Computed values

the aqueous cleavage of the Si-N bond of Si(CH2SiH3)(OH)2-NHSiH3 (a cluster model of SiCN) by water, 3 further explicit waters, in pure water, direct path with no adduct
functional: ωB97M-V/C-PCM//B3LYP-D4
remark: this method missed its lab check; ωB97M-V's Si-N barriers are far below those from measured etch rates
Gibbs energy barrier at 25 °C (largest rise from the reactants or any minimum reached first): 103.6 kJ/mol
log10 of the Eyring rate per bond in s⁻¹ (25 °C, in pure water): -5.4

perovskite-type SrTiO3/LaScO3 superlattice with (111) interfaces, 1 and 1 cation planes in turn, stress-free, space group Pc, pseudocubic axes a ≤ b ≤ c
functional: r2SCAN+rVV10
remark: not checked against measurements
lattice constant a: 3.962 Å
lattice constant b: 3.972 Å
lattice constant c: 3.972 Å
volume per formula unit: 62.52 Å³
mean bond angle at the anions that join octahedra: 157.7 degrees
largest deviation of a cell angle from 90°: 0.2 degrees

the aqueous cleavage of the Si-O bond of Si(CH3)(OH)2-OSiH3 (a cluster model of a low-k organosilicate) by F⁻ with NH4⁺, 3 further explicit waters, etchant at 1 mol/L, its parts already together, associative path
functional: ωB97M-V/C-PCM//B3LYP-D4
remark: this method missed its lab check
Gibbs energy of the reactant complex relative to the separated reactants (25 °C): 10.2 kJ/mol
Gibbs energy of the first transition state relative to the separated reactants (Si-F forms, 25 °C): 50.5 kJ/mol
Gibbs energy of the intermediate relative to the separated reactants (adduct, 25 °C): 35.6 kJ/mol
Gibbs energy of the second transition state relative to the separated reactants (Si-O breaks, 25 °C): 65.1 kJ/mol
Gibbs energy of the product complex relative to the separated reactants (25 °C): 25.5 kJ/mol

fluorite-type CoSi2, V_Co-mediated Re_Co diffusion, path: the lowest for long-range travel
functional: r2SCAN meta-GGA
remark: not checked against measurements
migration barrier: 2.50 eV
migration volume (positive if pressure raises the barrier): 4.1 Å³
slope of the migration barrier with tensile biaxial strain in the (001) plane (minimum over orientations): -148 meV/%
slope of the migration barrier with tensile biaxial strain in the (001) plane (maximum over orientations): 52 meV/%
slope of the migration barrier with tensile strain under uniaxial stress along [100] (minimum over orientations): -70 meV/%
slope of the migration barrier with tensile strain under uniaxial stress along [100] (maximum over orientations): 55 meV/%

gas-phase reaction Bi(NEt2)3 → BiH(NEt2)2 + EtN=CHMe
functional: r2SCAN-D4//PBE0-D3(BJ)
remark: not checked against measurements
activation enthalpy at 298 K (one step): 189.1 kJ/mol

SiH2I2(a) → SiH2I(a) + I(a) on the Si-terminated (112) face of the tetragonal polymorph of WSi2
functional: optB88-vdW//rev-vdW-DF2
remark: not checked against measurements
reaction energy (each species adsorbed separately): -1.41 eV

a free-standing (111) film of 5 cation layers cut from polar orthorhombic (Pca21) HfO2, polar axis c, at +1.5% biaxial strain, with 1 × (OH⁻ added on the positive face and H⁺ added on the negative face) per 46 Å² cell
functional: r2SCAN+rVV10
remark: not checked against measurements
mean bond length of OH bound to 2 cations (at the polarization's negative face): 2.20 Å
mean Bader charge of OH bound to 2 cations (at the polarization's negative face): -0.70 e

Si1 Ti1 (Pnma), free-standing wire, 0.76 nm across and running along [100],, wire stoichiometry Ti10Si10, 20 atoms in the 1D unit cell
functional: r2SCAN meta-GGA
remark: magnetic here, unlike the bulk, perhaps spuriously; functionals differ widely on its moments
density of states at the Fermi level: 0.632 states/(eV atom)

purple plague (AuAl2)
functional: RPBE
remark: not checked against measurements
product ρλ of resistivity and mean free path (constant mean free path): 10.3 ×10⁻¹⁶ Ω m²

beta-Si3N4, pair made of substitutional Al on the Si site and O in an interstitial position, charge 0, spin 1/2, about C1 symmetry, nucleus: O with 1 N at 1.44 Å and 1 Al at 1.99 Å, part of the defect and with the most spin
functional: r2SCAN on HSE06 geometries
remark: in a test radical the isotropic part was over 25% off the all-electron value
isotropic ¹⁷O hyperfine coupling a: -57.3 MHz
axial ¹⁷O hyperfine coupling b (A∥ = a + 2b): -73.0 MHz

gas-phase ion-pair formation e⁻ + GeCl4(py) → GeCl4⁻ + pyridine⁺ + e⁻, py: pyridine
functional: B2GP-PLYP-D3(BJ)//ωB97X-D3(BJ)
remark: not checked against measurements
thermochemical threshold energy at 0 K: 7.48 eV

amorphous GaF3, reaction GaCl3* → Ga vacancy + GaCl3(g) at a top Ga atom (originally bonded to 5 F), surface area of 1.39 nm² per cell
functional: ωB97M-V//r2SCAN+rVV10
remark: not checked against measurements; one site of one small amorphous model
desorption energy of the etch product: 2.25 eV

Mo (110), bare, diethylzinc adsorbed on a full inhibitor layer of aniline (bound by aniline → C6H6N* + ½ H2; 2.6 per nm²), supercell area 1.54 nm², p_gas = 10 Pa
functional: transition-state theory on optB88-vdW//r2SCAN+rVV10
remark: not checked against measurements; its electronic state is in doubt; with estimated vibrations
log10 of the equilibrium fractional coverage by the intact molecule, ignoring reactions (250 °C): -7.0

CH3CH* dissociation into CH3* and CH* on the Al/Co-terminated CoAl(110) surface
functional: rev-vdW-DF2
remark: this method missed its lab check
activation barrier from the adsorbed reactant: 1.16 eV

TiN(111), with a full layer of O in the places of the next N, and H on one O in three versus amorphous SiO2 with 4.1 OH per nm², initial uptake of MoOF4 with no inhibitor, precursor at 10 Pa
functional: transition-state theory on r2SCAN+rVV10 (no better than guessing on published processes)
remark: this method missed its lab check on sticking probabilities; first steps on ideal surfaces, not a film's selectivity; one patch of a glass that a learned potential made; the slab has a lower form; this approach missed its lab check on selectivity
log10 of the uptake rate on oxidised TiN over that on SiO2 (250 °C): 0.0
log10 of the uptake rate on oxidised TiN over that on SiO2 (400 °C): 0.5
log10 of the uptake rate on oxidised TiN over that on SiO2 (550 °C): 1.1

Si4O5N2/Si(001), O atom (bonded to 2 Si at 1.62 to 1.64 Å with an angle of 123°; 0.4 Å from the defect's centre; 1.4 Å into the amorphous Si4O5N2 from the interface) at an N vacancy (charge 0; spin moment 1 μB; 1.0 Å into the amorphous Si4O5N2 from the interface) in a stack
functional: HSE06 ΔSCF
remark: atoms' shifts narrowly missed their lab check; one small model of the interface; the mean of any spin-split line; atoms move off their sites
core-level O 1s binding-energy shift (relative to the same atom without the defect): 0.88 eV

interstitial Cl in amorphous Ga-Zn-O with an Ga/Zn atomic ratio of 1/1, EF = E_CBM, with respect to ½Cl2, site geometry at charge -1: chloride ion, d(Cl–Zn) = 2.32 Å, d(Cl–Ga) = 2.63 Å
functional: HSE06 (relaxed in HSE06)
remark: a learned potential made the glass; not checked against measurements; one site in one model
formation energy (charge -1): -1.36 eV

freestanding ZrO2 membrane with (100) faces and 16 cation layers, derived from the tetragonal P42/nmc polymorph, indexed with a = 3.6 Å, b = 3.6 Å, c = 5.2 Å, no adsorbates
functional: r2SCAN+rVV10
remark: not checked against measurements; the k-mesh can miss a band edge
electron affinity (from the bulk band edge, mean of both faces): 1.59 eV

bare α-Al2O3 (0001) substrate, F atom (bonded to C, and to Al of the surface) of intact adsorbed octafluorocyclobutane, surface coverage 0.73 nm⁻²
functional: HSE06 ΔSCF on r2SCAN+rVV10 geometries
remark: not checked against measurements; less sure, as electrons probably drifted into a level that the hole pulls down
core-level F 1s binding-energy shift (relative to F bonded to C in gaseous C4F8): 0.21 eV

vapor-phase ligand metathesis of SiHCl3 with AlH3 giving SiH2Cl2 and AlH2Cl
functional: PBE0-D3(BJ)//ωB97X-D3(BJ)
remark: not checked against measurements
reaction enthalpy at 298 K: -68.7 kJ/mol

(100) germanium with a 2×1 dimer reconstruction and every dimer atom singly Cl-terminated, etch step (*Ge)2(*GeCl)GeCl + H2O(g) → (*Ge)2(*GeCl)Ge(OH) + HCl(g) (H2O replacing Cl), simulation cell of 1.28 nm²
functional: HSE06-D3(BJ)//r2SCAN+rVV10 with a ωB97M-V cluster correction
remark: r2SCAN+rVV10 missed its lab check on barriers
activation barrier (from the adsorbed state): 0.89 eV
transition-state energy (relative to the separated reactants): 0.36 eV
reverse barrier (from the adsorbed products): 0.00 eV
overall barrier (largest rise from any state to a later one, desorption included): 1.11 eV

CuAu-ordered Ga0.5Al0.5As (P-4m2), substitutional C on the As site, ordered alloy, under the most favorable growth conditions for the defect, Δμ_C = 0 eV and Δμ_As = -0.86 eV relative to the elemental phases
functional: r2SCAN with HSE06 band edges + a hydrogenic model with r2SCAN's band mass
remark: not checked against measurements
formation energy with Fermi level at valence band top (charge 0): 2.14 eV

Si44O66 model of amorphous SiOₓ with x = 1.5, reaction Si-Si + NH3 → Si-NH2 + H-Si of one molecule with one Si-Si bond, at one 2.34 Å bond picked as typical, with the attacked Si bonded to 2 O and 2 Si, and the leaving Si to 4 Si at angles of 96°, 97° and 104° to the bond
functional: r2SCAN+rVV10
remark: barely checked against measurements; the glass is a bond-switching model; other bonds change too; probably about 0.2 eV too low, to judge by coupled cluster on molecules; the highest of 2 saddles; includes the molecule's move from another atom, where it may react more easily
activation barrier (from the molecule's lowest state beside the bond): 3.20 eV

non-crystalline In–Ga–Zn oxide with [In]:[Ga]:[Zn] = 4:2:3, O atom (neighbours Ga at 1.82 Å (which has 4 O), Zn at 1.99 Å (5 O), In at 2.08 Å (6 O); 3.38 Å from the defect) at an O vacancy (charge 0; the missing O was bonded to 1 In and 2 Ga; nearest metals Ga at 1.5 Å, In at 1.7 Å, Ga at 2.9 Å, In at 3.0 Å and Zn at 3.2 Å)
functional: r2SCAN with half a core hole
remark: such values missed their lab check; a learned potential made the glass
shift of the onset of the O K-edge absorption (relative to the same atom without the defect): -0.25 eV
shift of the centroid of the O K-edge absorption (relative to the same atom without the defect): 0.17 eV

YAG (Y3Al5O12) (Ia-3d), Si on Y's site
functional: DD-RSH-CAM
remark: a charge may not be stable; this method missed its lab check on levels
emission width at 300 K (hole capture at charge 0): 1.02 eV

wurtzite AlN with Ca on 25% of the cation sites and Zr on 25% of the cation sites, stress-free, one quasi-random Al24Ca12Zr12N48 cell, single domain
functional: r2SCAN+rVV10
remark: not checked against measurements
elastic constant C11: 217 GPa
elastic constant C12: 128 GPa
elastic constant C13: 102 GPa
elastic constant C33: 140 GPa
elastic constant C44: 76 GPa

process CF3CN(g) + e⁻ → CF3C(g) + N⁺(g) + 2e⁻, parent molecule: trifluoroacetonitrile
functional: PBE0-D3(BJ)//ωB97X-D3(BJ)
thermochemical threshold energy at 0 K: 23.89 eV

splitting of Si(OH)F2-OH at its Si-O bond by H3PO4 with water as the solvent, 3 additional explicit water molecules, 1 M etchant, associative mechanism
functional: ωB97M-V/C-PCM//B3LYP-D4
remark: this method missed its lab check
Gibbs energy of the reactant complex relative to the separated reactants (25 °C): 14.1 kJ/mol
Gibbs energy of the first transition state relative to the separated reactants (Si-O forms, 25 °C): 27.6 kJ/mol
Gibbs energy of the first intermediate relative to the separated reactants (adduct, 25 °C): 16.3 kJ/mol
Gibbs energy of the second intermediate relative to the separated reactants (adduct, 25 °C): 31.3 kJ/mol
Gibbs energy of the third intermediate relative to the separated reactants (adduct, 25 °C): 30.8 kJ/mol
Gibbs energy of the third transition state relative to the separated reactants (Si-O breaks, 25 °C): 30.4 kJ/mol

reaction chd* → cyclo[CH2CHCHCHCHCH]* + H* on Ir(111) precovered with 11.6 F per nm², 1.03 nm² cell, chd: 1,3-cyclohexadiene
functional: rev-vdW-DF2
remark: this method missed its lab check on clean surfaces' barriers
activation barrier from the adsorbed reactant: 0.37 eV
energy of the transition state less that on the clean surface, both relative to the gas: -0.62 eV

subsurface interstitial N under the W(110) surface, 1.8 N atoms/nm², most stable site up to 2.15 Å deep
functional: RPBE on rescaled rev-vdW-DF2 geometries
remark: the same calculation in rev-vdW-DF2 missed its lab check on pure metals
absorption energy (N taken from gaseous NH3 minus 3/2 H2, negative if exothermic): 1.93 eV
energy relative to N on the surface: 2.68 eV

InGaZnO4 (amorphous, quench rate = 270 K/ps), Zn atom (neighbours O at 1.89, 1.94 and 2.07 Å; H at 1.71 Å; nearest metal Ga at 2.66 Å; 1.71 Å from the defect) at interstitial H (charge -1; as H on metal; nearest metals Zn at 1.7 Å, In at 1.8 Å, Zn at 2.9 Å, Ga at 3.2 Å and In at 3.4 Å)
functional: HSE06 ΔSCF on r2SCAN geometries
remark: not checked against measurements; a learned potential made the glass; usually not the lowest form at this charge; includes a lasting rearrangement of the glass; without the cell's charged background, about 0.2 eV higher per unit of positive charge
core-level Zn 2p binding-energy shift (relative to its element's mean in the defect-free film): 0.65 eV

gas-phase reaction MoCl5 + Si(OH)2(OSiH3)2 → Mo(OSi(OH)(OSiH3)2)Cl4 + HCl, second reactant: a molecular model of a geminal silanol; surface modeled: silica
functional: PW6B95-D3(BJ)//ωB97X-D3(BJ)
remark: not checked against measurements
reaction enthalpy at 298 K: -48.4 kJ/mol